DFT results

Na$_5$MgSnSb (P$\bar{6}$m2)
functional: r2SCAN+rVV10
volume per atom: 27.9 Å³/atom

Y4Co4Ga (C2/m)
functional: r2SCAN
remark: the magnetic order is undecided
maximum local magnetic moment: 1.39 μB
volume magnetization μ$_{0M}$: 0.22 T
absolute DOS spin polarization at E$_F$: 3 %
ferromagnetic stabilization energy relative to the lowest competing magnetic order: 0.0 meV per magnetic atom